Simulation summary

Within r²SCAN+rVV10, tetragonal Zn$_{3}$Se$_{2}$Br$_{2}$ [P$\bar{4}$m2, tetragonal] is found to have a theoretical offset of the lowest direct gap above the band gap E$_{g}$ in a free-standing single layer of 0.00 eV, an isolated-layer ionization energy IE (work function if metallic) of 6.70 eV, a vacuum potential step across an isolated monolayer of 0.00 eV, a theoretical E$_{g}$(monolayer) − E$_{g}$(bulk) of 0.31 eV and a net magnetic moment per unit area of a freestanding monolayer of 0 μB per nm².